* Ac5Sn2O12 (C2/m): r²SCAN mean net atomic charge of Ac from Bader analysis 2.29 e, mean net atomic charge of Sn from Bader analysis 2.50 e, mean net atomic charge of O from Bader analysis -1.37 e
* KC6HO4Cl2·2H2O (P2_1/c, #14): r²SCAN+rVV10 mean net atomic charge of K from Bader analysis 0.89 e, mean net atomic charge of H from Bader analysis 0.64 e, mean net atomic charge of C from Bader analysis 0.62 e, mean net atomic charge of O from Bader analysis -1.22 e, mean net atomic charge of Cl from Bader analysis -0.22 e
* MnPd14Te (Amm2, #38): r²SCAN mean net atomic charge of Mn from Bader analysis 0.97 e, mean net atomic charge of Pd from Bader analysis -0.09 e, mean net atomic charge of Te from Bader analysis 0.32 e
* DyNiSb2 (P4/nmm): r²SCAN mean net atomic charge of Dy from Bader analysis 1.59 e, mean net atomic charge of Ni from Bader analysis -0.39 e, mean net atomic charge of Sb from Bader analysis -0.60 e
* Al2MnTe4 (I-4, #82): r²SCAN+rVV10 mean net atomic charge of Mn from Bader analysis 0.97 e, mean net atomic charge of Al from Bader analysis 1.99 e, mean net atomic charge of Te from Bader analysis -1.23 e
* GeLa3Ru (Pm, #6): r²SCAN mean net atomic charge of La from Bader analysis 1.13 e, mean net atomic charge of Ru from Bader analysis -1.51 e, mean net atomic charge of Ge from Bader analysis -1.89 e
* Cr3CsS5 (C2/m, #12): r²SCAN mean net atomic charge of Cs from Bader analysis 0.81 e, mean net atomic charge of Cr from Bader analysis 1.40 e, mean net atomic charge of S from Bader analysis -1.00 e
* Au6Ca2Pd (P-3m1, #164): r²SCAN mean net atomic charge of Ca from Bader analysis 1.47 e, mean net atomic charge of Pd from Bader analysis -0.34 e, mean net atomic charge of Au from Bader analysis -0.43 e
* Ir3RuSi4Th2 (P-4m2, #115): r²SCAN mean net atomic charge of Th from Bader analysis 1.96 e, mean net atomic charge of Ru from Bader analysis -0.86 e, mean net atomic charge of Ir from Bader analysis -2.00 e, mean net atomic charge of Si from Bader analysis 0.74 e
* Ca3Pd2Zn4 (C2/m): r²SCAN mean net atomic charge of Ca from Bader analysis 1.37 e, mean net atomic charge of Pd from Bader analysis -1.20 e, mean net atomic charge of Zn from Bader analysis -0.43 e
* BaIn2LaSn2 (P-3m1, #164): r²SCAN mean net atomic charge of Ba from Bader analysis 1.22 e, mean net atomic charge of La from Bader analysis 1.43 e, mean net atomic charge of In from Bader analysis -0.40 e, mean net atomic charge of Sn from Bader analysis -0.92 e
* BaPdSn3 (I4mm, #107): r²SCAN mean net atomic charge of Ba from Bader analysis 1.26 e, mean net atomic charge of Pd from Bader analysis -0.86 e, mean net atomic charge of Sn from Bader analysis -0.13 e
* C2H6ClN3OS (P2_1/c, #14): r²SCAN+rVV10 mean net atomic charge of C from Bader analysis 0.79 e, mean net atomic charge of H from Bader analysis 0.49 e, mean net atomic charge of O from Bader analysis -1.25 e, mean net atomic charge of N from Bader analysis -0.98 e, mean net atomic charge of S from Bader analysis 0.41 e, mean net atomic charge of Cl from Bader analysis -0.76 e
* AgLa2ScSe5 (Cmc2_1, #36): r²SCAN+rVV10 mean net atomic charge of Ag from Bader analysis 0.19 e, mean net atomic charge of La from Bader analysis 1.84 e, mean net atomic charge of Sc from Bader analysis 1.78 e, mean net atomic charge of Se from Bader analysis -1.13 e
* BiPuRb2S4 (P2/m, #10): r²SCAN+rVV10 mean net atomic charge of Rb from Bader analysis 0.80 e, mean net atomic charge of Bi from Bader analysis 1.37 e, mean net atomic charge of Pu from Bader analysis 1.83 e, mean net atomic charge of S from Bader analysis -1.20 e
* BiCa6Pd2 (Immm, #71): r²SCAN mean net atomic charge of Pd from Bader analysis -2.14 e, mean net atomic charge of Bi from Bader analysis -2.16 e
* MgPd3Y3 (Cmcm, #63): r²SCAN mean net atomic charge of Y from Bader analysis 1.61 e, mean net atomic charge of Mg from Bader analysis 1.35 e, mean net atomic charge of Pd from Bader analysis -2.06 e
* CdCl5CsK2 (Immm, #71): r²SCAN+rVV10 mean net atomic charge of Cs from Bader analysis 0.88 e, mean net atomic charge of K from Bader analysis 0.86 e, mean net atomic charge of Cd from Bader analysis 1.21 e, mean net atomic charge of Cl from Bader analysis -0.76 e
* InSnZr6 (P-6m2, #187): r²SCAN mean net atomic charge of Zr from Bader analysis 0.49 e, mean net atomic charge of In from Bader analysis -1.32 e, mean net atomic charge of Sn from Bader analysis -1.62 e
* CuInTe3Ti (P2_1/m, #11): r²SCAN+rVV10 mean net atomic charge of Cu from Bader analysis 0.14 e, mean net atomic charge of In from Bader analysis 0.60 e, mean net atomic charge of Ti from Bader analysis 1.48 e, mean net atomic charge of Te from Bader analysis -0.74 e
* C2GeSiTi4 (P-6m2, #187): r²SCAN mean net atomic charge of Ti from Bader analysis 1.54 e, mean net atomic charge of Ge from Bader analysis -1.02 e, mean net atomic charge of Si from Bader analysis -1.08 e, mean net atomic charge of C from Bader analysis -2.02 e
* PtRhTe6 (R-3): r²SCAN+rVV10 mean net atomic charge of Pt from Bader analysis -0.49 e, mean net atomic charge of Rh from Bader analysis -0.24 e, mean net atomic charge of Te from Bader analysis 0.12 e
* Br4Cs2I2Te (I4/mmm, #139): r²SCAN+rVV10 mean net atomic charge of Cs from Bader analysis 0.85 e, mean net atomic charge of Te from Bader analysis 1.25 e, mean net atomic charge of I from Bader analysis -0.40 e, mean net atomic charge of Br from Bader analysis -0.54 e
* CeGa3Pt (I4mm, #107): r²SCAN mean net atomic charge of Ce from Bader analysis 1.56 e, mean net atomic charge of Pt from Bader analysis -1.53 e, mean net atomic charge of Ga from Bader analysis -0.01 e
* Au6InLi (P-6m2, #187): r²SCAN mean net atomic charge of Li from Bader analysis 0.89 e, mean net atomic charge of Au from Bader analysis -0.31 e, mean net atomic charge of In from Bader analysis 0.99 e
* AgKS2SeZr (P2_1/m, #11): r²SCAN mean net atomic charge of K from Bader analysis 0.84 e, mean net atomic charge of Ag from Bader analysis 0.20 e, mean net atomic charge of Zr from Bader analysis 2.16 e, mean net atomic charge of Se from Bader analysis -0.85 e, mean net atomic charge of S from Bader analysis -1.17 e
* CuMg6Pt5 (P2/m, #10): r²SCAN mean net atomic charge of Mg from Bader analysis 1.61 e, mean net atomic charge of Pt from Bader analysis -1.81 e, mean net atomic charge of Cu from Bader analysis -0.61 e
* F5IrRb (C2/c, #15): r²SCAN mean net atomic charge of Rb from Bader analysis 0.94 e, mean net atomic charge of Ir from Bader analysis 2.17 e, mean net atomic charge of F from Bader analysis -0.62 e
* Co2PtSb6 (P-31m, #162): r²SCAN mean net atomic charge of Co from Bader analysis -0.34 e, mean net atomic charge of Pt from Bader analysis -0.88 e, mean net atomic charge of Sb from Bader analysis 0.26 e
* SrPbSnBr6 (P42nm): r²SCAN+rVV10 mean net atomic charge of Sr from Bader analysis 1.60 e, mean net atomic charge of Pb from Bader analysis 1.23 e, mean net atomic charge of Sn from Bader analysis 1.24 e, mean net atomic charge of Br from Bader analysis -0.68 e
* CaLa3Mg2 (P4/mmm): r²SCAN mean net atomic charge of La from Bader analysis 0.31 e, mean net atomic charge of Mg from Bader analysis -0.79 e
* La2PdPtZn (P21/m): r²SCAN mean net atomic charge of La from Bader analysis 1.42 e, mean net atomic charge of Pd from Bader analysis -1.40 e, mean net atomic charge of Pt from Bader analysis -1.39 e, mean net atomic charge of Zn from Bader analysis -0.04 e